{"formula": "Li3ClI2", "sg": "#44", "case": "+1.5% biaxial strain parallel to (001)", "xc": "DFT (PBEsol)", "theoretical Eg [eV]": 4.12}